Computed values

crystal, system, method, remark, formal-charge ionic polarization [μC cm⁻²]
anatase TiO2 with 1 Y for Ti and 1 Ta for Ti in 16 formula units, "lowest arrangement found, stress-free, space group P1, the ideal anatase cell's axes a ≤ b", r2SCAN+rVV10, "not checked against measurements; the cell is polar, so this may be a frozen ferroelectric's response; includes local shifts around the defects", 2.3
perovskite SrTiO3 with 1 substitutional Ca_Ti and 1 V_O in 8 formula units, "lowest arrangement found, stress-free, space group P1, pseudocubic axes a ≤ b ≤ c", DFT-PBEsol, "not checked against measurements; the cell is polar, so this may be a frozen ferroelectric's response; omits the quantum motion that keeps real SrTiO3 non-polar; includes local shifts around the defects", 13.7